Calculations on the reaction Ru(dmbd)(CO)3* → Ru(dmbd)(CO)2* + CO* on Ru(0001) precovered with 7.5 O per nm² (1.59 nm² cell, dmbd: 2,3-dimethylbutadiene) with RPBE//rev-vdW-DF2 yield a transition-state level on the energy profile, with the gas-phase reactant as zero of 0.82 eV and a ΔΔE_TS (covered − clean, each vs. gas phase) of 1.77 eV. Calculations on Mo(C6H6)(CO)3* → Mo(C6H6)(CO)2* + CO* on Mo(110) precovered with 11.4 O atoms/nm² (1.75 nm² cell) with rev-vdW-DF2 (remark: this method missed its lab check on clean surfaces' barriers; the layer has a lower arrangement that the search missed; the layer rearranges into a higher form than its reference, and a lower one may exist) yield a transition-state level on the energy profile, with the gas-phase reactant as zero of -1.60 eV.